Q: What does SCAN+rVV10 give for YAlPAs in Cm?
A: The energy of formation is -0.94 eV per atom.

Q: What does rVV10 give for C$_{11}$H$_{24}$Cl$_{6}$In$_{2}$Te$_{2}$ in P$\bar{1}$, no. 2?
A: The energy of formation is -0.36 eV per atom.